formula & symmetry & system & theory & result \\
\hline
Hf2TaGe6 & #21 & - & r2SCAN & average DOS within approximately ±0.2 eV of the Fermi level 0.265 states/eV per atom \\
CoAl3 & #164 & - & HSE06 & average DOS within approximately ±0.2 eV of the Fermi level 0.323 states/eV per atom; spin polarisation near the Fermi level -15.55 %; largest local spin magnetic moment μ_spin 1.421 Bohr magnetons \\
Pt4Cu5 & I4/mmm & (001) surface, 3.8 Å film & r²SCAN+SOC & average DOS within approximately ±0.2 eV of the Fermi level 0.938 states/eV per atom \\
Y2NiZn & P4/mmm & (110) surface, 9.7 Å film & HSE06 & average DOS within approximately ±0.2 eV of the Fermi level 0.617 states/eV per atom \\